InPdSc2 (space group P4/mmm) by r2SCAN meta-GGA -> B_0 90 GPa
MgSc2YC (space group P4/mmm) by r2SCAN meta-GGA -> B_0 81 GPa